Calculations on Be2NH (No. 166) (type: chalcopyrite) with a second structure type yield a calculated Kohn–Sham gap of the chalcopyrite polymorph of 3.96 eV.